{"compound": "Cd₂Ca₆As₂S₅", "space_group": "R-3m", "method": "r2SCAN+rVV10", "enthalpy of formation [eV atom⁻¹]": -1.87}
{"compound": "Li₂Cs₃GeAsP₂", "space_group": "Cmcm", "method": "rev-vdW-DF2", "enthalpy of formation [eV atom⁻¹]": -0.50}
{"compound": "SnPdTh", "space_group": "F-43m", "method": "r2SCAN", "enthalpy of formation [eV atom⁻¹]": -0.95}
{"compound": "HgMg₃O₂F₄", "space_group": "C2/m", "method": "r2SCAN", "enthalpy of formation [eV atom⁻¹]": -2.95}
{"compound": "Os₃Ru", "space_group": "P-6m2", "method": "r2SCAN", "enthalpy of formation [eV atom⁻¹]": 0.00}
{"compound": "MoTaTi", "space_group": "P3m1", "method": "r2SCAN", "enthalpy of formation [eV atom⁻¹]": -0.09}
{"compound": "Li8Zn4Al2VSbS16", "space_group": "P2", "method": "r2SCAN+rVV10", "enthalpy of formation [eV atom⁻¹]": -1.14}
{"compound": "Ti₃FeMg₂N₆", "space_group": "C2/m", "method": "r2SCAN", "enthalpy of formation [eV atom⁻¹]": -1.37}